DFT results

Formula; Space group; Method; Result
O6 Ti1 Zn2 Zr1; #146; PBEsol; Debye characteristic temperature from elastic data 543.4 K
Mg1 O4 Zn3; #115; r2SCAN; volume 12 Å3/atom